{"formula": "monoclinic Na2Ag2CaBr6", "sg": "C2/m", "xc": "r²SCAN+rVV10", "principal component of the electric field gradient at the calcium site [×10²¹ V/m²]": -0.82, "EFG asymmetry parameter η at the Ca site": 0.35, "absolute value of the nuclear quadrupole coupling constant of calcium [MHz]": 0.805, "highest NQR transition frequency for Ca [MHz]": 0.170}